DFT results

At the a learned potential level, Si20.1Al10.1La5.8O64 glass shows a mass density (ρ) of 3.071 g/cm^3, a total atom concentration of 69.50 atoms/nm³ and an average cation coordination of 4.531. At the r2SCAN+rVV10 level, Al20.3Si13.4Mg4.6O61.8 glass (remark: a learned potential made the glass) shows a mass density (ρ) of 2.847 g/cm^3, a Young's modulus of 112 GPa, an average cation CN of 4.36, an average bond distance of 1.779 Å and a ΔE_form of -3.10 eV/atom.